DFT (r2SCAN) predicts that V4WRu in Cmmm (-3% biaxial strain in (001), no Poisson relaxation) has a DOS within ~0.2 eV of E_F of 0.450 states/eV per atom, an E(ε) − E(0) of 45.61 meV per atom and a mean in-plane stress (negative in compression) of -19.34 GPa.
DFT-PBEsol gives TiTa3N4 in P-6m2 (fixed TiMo3N4 cell) a DOS within ~0.2 eV of E_F of 0.420 states/eV per atom.
SevenNet-l3i5 (machine-learned potential) gives Mg2AlBiO6 in R3 a frequency of the lowest Γ-point optical mode (negative values denote imaginary frequencies) of 185.8 cm⁻¹.
rVV10 gives Sn2TiTe6 in C2/m a DOS within ~0.2 eV of E_F of 0.693 states/eV per atom.
DFT (LDA) predicts that MoTa3Nb2C3 in P3m1 has a calculated bandgap energy of 0.00 eV.
PBEsol+SOC gives Sc2O2Se in P-3m1 a conduction-band effective mass of 0.74 m_0.
SevenNet-l3i5 (machine-learned potential) predicts that Mg3Ta2NbPt6 in Cmmm has a Hill shear modulus of 39.67 GPa, a Young's modulus (Voigt–Reuss–Hill average) of 107.4 GPa, a Γ-point frequency of the computational cell's topmost phonon branch of 298.3 cm⁻¹, an energy of mixing ΔE_mix (reference states: MgTaPt2 and MgNbPt2, both in space group P4/mmm) of -1.802 meV per atom, a ν (Hill average) of 0.354 and a longitudinal wave velocity of the polycrystalline aggregate of 3.528 km s⁻¹.
HISS predicts that ScTaAl4 in F-43m has a calculated bandgap energy of 0.00 eV.
HISS gives TiPd2Sn in I4/mmm a DOS within ~0.2 eV of E_F of 0.337 states/eV per atom and an average electron speed at the Fermi level of 3.860 10⁵ m/s.
hybrid DFT (HSE06) gives Na2SrSiO4 in I-42m a calculated bandgap energy of 5.58 eV.
PET-OMat-S (machine-learned potential) predicts that Ga3NAs2 in I-4m2 (biaxially strained by +0.5% in the (001) plane) has a V/N of 19.2 A^3/atom.
EAM (force field) gives Ti6PdPt in Pm-3 (+2.25% biaxial strain in (110), no Poisson relaxation) (remark: without LO-TO splitting) a maximum zone-center phonon frequency (no LO-TO splitting) of 385 cm⁻¹.
HSE06+D3(BJ) predicts that Zr2PbAsTe2 in P-4m2 (remark: without LO-TO splitting) has a maximum zone-center phonon frequency (no LO-TO splitting) of 228 cm⁻¹.
hybrid DFT (HSE06) predicts that AgCuIn2Te4 in I-4 (at 4 GPa) has a V/N of 30.0 A^3/atom.
BEEF-vdW predicts that Rb2BeO2 in Ibam has a V/N of 18.5 A^3/atom.
DFT-PBEsol gives SrTiNiAs2 in I-4m2 a ΔH_f of -0.91 eV atom⁻¹.